Simulation summary

Formula & System & Method & Remark & Result \\
\hline
Ir growth on Ir(111) by thermal ALD, half-cycle A: IrH(PF$_3$)$_4$, half-cycle B: O$_2$ & doses: 10 Pa for 2 s then 100 Pa for 10 s, with 5 s purges & a mean-field microkinetic model on rev-vdW-DF2 (worse than guessing on published processes) & this model missed its lab check; rests on which adsorbates are assumed to crowd each other; the film may be impure & T$_{min}$ of the ALD window (scan range 50–400 °C) 50 °C \\
rock-salt MgO & interstitial cobalt atom (Co$_{\mathrm{i}}$) & DFT (r2SCAN) & - & distance between Co and its nearest neighbor O in the +3 charge state 1.75 Å; distance between Co and its nearest neighbor O in the +2 charge state 1.82 Å; distance between Co and its nearest neighbor O in the +1 charge state 1.75 Å; distance between Co and its nearest neighbor O in the 0 charge state 1.80 Å; distance between Co and its nearest neighbor O in the -1 charge state 1.87 Å \\
a-HfO$_2$ slab with 6.7 surface OH per nm² & reaction [C6H6N]* + HfCp(NMe2)3 → NMe2* + [C6H6N]Hf(C5H5)(NMe2)2 (HfCp(NMe2)3 = (cyclopentadienyl)tris(dimethylamido)hafnium) at a full inhibitor layer of aniline (bound by aniline + OH* → C6H6N* + H2O; 4.2 per nm²), simulation cell cross-section 1.19 nm² & r2SCAN+rVV10 & not checked against measurements; from a constrained structure, not a true saddle; one patch of a glass that a learned potential made & transition-state energy relative to the separated reactants 2.73 eV; activation barrier from the adsorbed state 3.46 eV \\
aqueous [Cu(C$_2$O$_4$)(OH)(H$_2$O)$_2$]⁻ ion & square pyramidal, doublet, ligand bound by 2 carboxyl O; ligand, in any protonation state: oxalate & ωB97M-V/SMD//B3LYP-D4 with no outer waters & - & HOMO eigenvalue -9.505 eV; LUMO energy (may be a diffuse state) 0.045 eV; ΔE$_{solv}$ (continuum model) -390.0 kJ/mol; electric dipole moment with respect to the center of mass 18.72 D \\
isolated neutral Ar–In atom pair & ΔE = E$_{pair}$ − ΣE_atom, lowest electronic state identified & scalar-relativistic LDA & not checked against measurements & interatomic potential at 0.25 Å 9210.6 eV; interatomic potential at 0.3 Å 6150.0 eV; interatomic potential at 0.35 Å 4180.2 eV; interatomic potential at 0.4 Å 2928.3 eV; interatomic potential at 0.45 Å 2121.2 eV; interatomic potential at 0.5 Å 1578.9 eV \\
the reaction Al(C2H5)Cl* → AlCl* + C2H5* on Al/Co-terminated CoAl(110) & - & optB88-vdW//rev-vdW-DF2 & this method puts whole depositions too far uphill & ΔE$_{rxn}$ (species adsorbed separately) -0.06 eV \\
bcc W & substitutional sulfur dopant (S$_{\mathrm{W}}$) & RPBE & the same calculation in PBEsol missed its lab check & lowest principal elastic dipole moment (positive sign: defect expands the lattice) -2.1 eV; second-largest principal component of the elastic dipole tensor (positive if the defect expands the lattice) -1.5 eV; largest principal value of the elastic dipole tensor (positive for lattice expansion) -1.5 eV \\
α-cristobalite SiO$_2$(101) surface with a single-silanol density of 4.9 nm⁻² & reaction O-Ta(NMe2)4* + H → O-Ta(NMe2)3* + HNMe2 (ligand's removal by a hydrogen atom; following O-H* + Ta(NMe2)5 → O-Ta(NMe2)4* + HNMe2; the grafted Ta is bonded to one O of the surface), periodic surface cell, 1.63 nm² & transition-state theory on HSE06-D3(BJ)//r2SCAN+rVV10 & not checked against measurements; an electron probably moves on adsorption; the surface has already gained unpaired spins & log10 of the rate constant in s⁻¹ from the adsorbed state at 100 °C 9.5; log10 of the rate constant in s⁻¹ from the adsorbed state at 200 °C 10.3; log10 of the rate constant in s⁻¹ from the adsorbed state at 300 °C 10.8; log10 of the rate constant in s⁻¹ from the adsorbed state at 400 °C 11.2 \\
sinoite (Si$_2$ON$_2$) & rhenium-on-silicon substitution (Re$_{\mathrm{Si}}$) & r2SCAN with HSE06 band edges & - & zero-phonon line (ZPL) for electron capture at q = +1 3.76 eV; reorganisation energy λ for electron capture by a centre of charge +1 0.75 eV; mean phonon energy ħω for electron capture at q = +1 99 meV; lower-bound estimate of the Huang–Rhys parameter S for electron trapping in charge state +1 7.6; classical NMP barrier (e⁻ capture, initial charge state +1) 3.00 eV; emission FWHM at 300 K for electron capture in charge state +1 0.66 eV \\
gaseous Ga(NEt2)⁺ & doublet, cation of: (diethylamido)gallium & ωB97X-D3(BJ) & - & R_Ga–N 2.181 Å \\
amorphous In-Ga-Zn-O (In:Ga:Zn = 3:1:2) & O atom (neighbours Ga at 1.87 Å (which has 4 O), Zn at 1.97 Å (4 O), In at 2.13 Å (5 O)), quenched sample no. 5, free of defects & r2SCAN ΔSCF & not checked against measurements; a learned potential made the glass & XPS chemical shift ΔE$_b$ of the O 1s level relative to its mean in the defect-free film -0.14 eV \\
P segregant at the coincidence interface between Mo(110) and β-Si$_3$N$_4$(0001) & 1 solute per 1.05 nm², 15:2 surface unit cell match, twist angle 19.5°, Si$_3$N$_4$ strain 3.6% and 1.5% & DFT-PBEsol & not checked against measurements; an idealized interface, with no sites tried inside the Si3N4 & E$_{seg}$ at the most favorable segregation site, relative to a substitutional site in bulk Mo (negative if bound) -1.38 eV \\